At the optB88-vdW on rev-vdW-DF2 geometries level, an ordered monolayer of the carboxylic acid C12H24O3 (R-COOH → RCOO* + H*, R = 11-hydroxyundecyl, H* on a surface anion) on clean monoclinic HfO2(001) (2.53 molecules per nm², 2 per cell) (remark: this kind of calculation missed its lab check; such changes were mostly too negative; the surface may rebuild to a lower form; includes a rearrangement of the surface) shows a work function shift ΔΦ on coating (vacuum-level step, excluding band bending) of -1.72 eV. At the HSE level, a Ga-vacancy complex in Ge (in its lowest form at each charge) (remark: the spin is unsure; a charge isn't stable at this strain) shows a charge transition level ε(0/-1) relative to the VBM at -2% biaxial strain in the (001) plane, most favorable defect orientation of 0.146 eV.